First-principles data

When interstitial Cr inside the layer in free-standing monolayer 2H-WS2 is calculated with HSE06 (remark: the same atoms are lower as another defect; such sites, shapes and spins missed their lab check), the nearest-neighbor Cr–S distance in charge state +1 is 2.19 angstrom, the Bader charge of the Cr atom in charge state +1 is 0.97 e, the nearest-neighbor Cr–S distance in charge state 0 is 2.19 angstrom, the Bader charge of the Cr atom in charge state 0 is 0.99 e, the nearest-neighbor Cr–W distance in charge state -1 is 2.19 angstrom and the Bader charge of the Cr atom in charge state -1 is 0.95 e.
We ran r2SCAN+rVV10 on interstitial Cr in 1T-HfS2 in P-3m1 (remark: this charge state isn't settled) and found that its shortest Cr–S bond length, q = +3 is 2.46 angstrom, its shortest Cr–S bond length, q = +2 is 2.48 angstrom and its shortest Cr–S bond length, q = +1 is 2.55 angstrom.
When free-standing 2H-MoS2 monolayer containing Cr_Mo beside V_S is calculated with HSE06 (remark: such sites, shapes and spins missed their lab check), the nearest-neighbor Cr–S distance in charge state +1 is 2.29 angstrom, the Bader charge of the Cr atom in charge state +1 is 1.17 e, the nearest-neighbor Cr–S distance in charge state 0 is 2.29 angstrom, the Bader charge of the Cr atom in charge state 0 is 1.18 e, the nearest-neighbor Cr–S distance in charge state -1 is 2.29 angstrom and the Bader charge of the Cr atom in charge state -1 is 1.17 e.
When Cr in an interstitial position (Cr_i) in hexagonal cadmium monosulfide is calculated with r2SCAN+rVV10, the shortest Cr–S bond length, q = +3 is 2.51 angstrom and the shortest Cr–S bond length, q = +2 is 2.54 angstrom.
When Cr in an interstitial position (Cr_i) in ordered GeSe0.75S0.25 in No. 2 (an ordered alloy) is calculated with r2SCAN+rVV10, the shortest Cr–S bond length, q = +3 is 2.33 angstrom, the shortest Cr–S bond length, q = +2 is 2.34 angstrom, the shortest Cr–S bond length, q = +1 is 2.28 angstrom and the shortest Cr–S bond length, q = 0 is 2.27 angstrom.